According to r²SCAN+rVV10 shifted to the HSE06 gap, C12H17BrO2 in P-1 has a long-wavelength index of refraction of 1.66, an electronic part of the relative permittivity (ε_el) of 2.76, an optical constant n at 589 nm of 1.68, an optical birefringence (λ → ∞) of 0.093, a Δn(589 nm) of 0.101 and a ν_d of 50.
According to r²SCAN+rVV10 shifted to the HSE06 gap, orthorhombic C12H12NaO12Sm in C222_1, #20 has a long-wavelength index of refraction of 1.67, an electronic part of the relative permittivity (ε_el) of 2.80, an optical constant n at 589 nm of 1.71, an optical birefringence (λ → ∞) of 0.205, a Δn(589 nm) of 0.242 and a ν_d of 26.
At the r²SCAN shifted to the HSE06 gap level, trigonal Ba4TiSn3Si12O36 in P312, #149 shows a long-wavelength index of refraction of 1.65, an electronic part of the relative permittivity (ε_el) of 2.72, an optical constant n at 589 nm of 1.67, an optical birefringence (λ → ∞) of 0.009, a Δn(589 nm) of 0.008 and a ν_d of 58.
According to r²SCAN+U shifted to the HSE06 gap, monoclinic KCeP4O12 in P2_1, #4 has a long-wavelength index of refraction of 1.55, an electronic part of the relative permittivity (ε_el) of 2.41, an optical constant n at 589 nm of 1.56, an optical birefringence (λ → ∞) of 0.008, a Δn(589 nm) of 0.008 and a ν_d of 96.